First-principles data

Calculations on N-site C in monoclinic Al7BN8 (Cm) (ordered alloy, substitution at a 2a site surrounded by 1 boron and 3 aluminum atoms, on average 1.83 Å away) with G0W0 from r2SCAN + r2SCAN relaxation energies (remark: the host's gap may be too narrow; not converged with the cell's size; not checked against measurements) yield a charge-state transition level (+2/0) referenced to the VBM of 1.51 eV and a charge-state transition level (0/-1) referenced to the VBM of 1.91 eV.
Calculations on Sm-doped polar orthorhombic HfO2 (Pca2₁) with Sm on 12.5% of cation sites and charge-compensating vacancies on 3.12% of O sites (zero stress, single Hf28Sm4O62 SQS, homogeneous polarization switching via the tetragonal phase) with r2SCAN+rVV10 (remark: not checked against measurements; the tetragonal structure is distorted; the reversed state isn't stable) yield a kinetic barrier to reach the tetragonal polymorph of 53.7 meV per formula unit.
With r2SCAN, we obtain for a Si dangling bond (backed by two O and one Si) near the interface of SiO2 on Si(110) (1.4 Å into the amorphous SiO2 from interface 1, total charge 0, reaction: Si-H → bare Si + H on a nearby anion) (remark: one path at one site in one model; the same calculation in HSE06 missed its lab check) an E_a,fwd of 3.41 eV, a barrier height for the reverse reaction of 0.82 eV and a reaction energy, ΔE of 2.58 eV.
Calculations on the EI fragmentation CoF(CO) + e⁻ → [CO]⁺ + CoF + 2e⁻ (gas phase) with PBE0-D3(BJ)//ωB97X-D3(BJ) (remark: not checked against measurements; a ground state's spin is unsure) yield a minimum energy thermochemically required for the reaction at 0 K of 16.02 eV.
Calculations on the gas-phase reaction Zn(EtCp)2 → Zn(EtCp) + EtCp with a collision-limit estimate on CCSD(T)//PBE0-D3(BJ) (remark: not checked against measurements) yield an upper limit of log10 k∞ (k∞ in s⁻¹) at 200 °C of -8.6, an upper limit of log10 k∞ (k∞ in s⁻¹) at 300 °C of -3.5 and an upper limit of log10 k∞ (k∞ in s⁻¹) at 400 °C of 0.1.
Calculations on the dissociative attachment process e + AlClBr → Cl + AlBr⁻ in the gas phase with CCSD(T)//ωB97X-D3(BJ) (remark: not checked against measurements) yield a minimum energy thermochemically required for the reaction at 0 K of 2.70 eV.
With binary-encounter-Bethe (BEB) theory on Hartree-Fock orbitals with an ωB97M-V threshold, we obtain for gaseous Rh(CNMe) (name: (methyl isocyanide)rhodium) (remark: not checked against measurements; Hartree-Fock's electronic state may differ from DFT's) a Maxwellian electron-impact ionization rate coefficient at T_e = 2 eV of 1.2e-15 m³/s, a Maxwellian electron-impact ionization rate coefficient at T_e = 3 eV of 5.5e-15 m³/s, a Maxwellian electron-impact ionization rate coefficient at T_e = 5 eV of 2.4e-14 m³/s and a Maxwellian electron-impact ionization rate coefficient at T_e = 10 eV of 9.6e-14 m³/s.
Calculations on an S atom (in C4H9S; bonded to C, and to Zr of the surface; accepting an H bond from O) of reacted BuSH (split into C4H9S (on Zr) and H (on O)) on hydroxylated (-111) surface of monoclinic ZrO2 with 4.5 bridging OH groups per nm² (areal coverage of 0.75 per square nanometer) with r2SCAN ΔSCF on r2SCAN+rVV10 geometries (remark: not checked against measurements; other products may be lower) yield a core-level S 2p3/2 binding-energy shift (relative to S bonded to H and C in gaseous BuSH) of -3.21 eV, an initial-state part of the S 2p3/2 shift (relative to S bonded to H and C in gaseous BuSH) of -1.20 eV and a final-state (screening) part of the S 2p3/2 shift (relative to S bonded to H and C in gaseous BuSH) of -2.01 eV.